Simulation summary

With HSEsol, we obtain for Mg₄Au₂In [R3̄m] a calculated band gap of 0.00 eV.

With DFT (r2SCAN), we obtain for Ba₃Sc₂Cu₂O₅Te₂ [I4/mmm] a calculated band gap of 1.59 eV.

Calculations on Lu₃N₂ [R3̄m] with DFT-LDA yield a calculated band gap of 0.00 eV.

Calculations on BiNO₂F₆ [Cmmm] (external pressure of 3 GPa) with DFT-LDA yield a calculated band gap of 2.88 eV.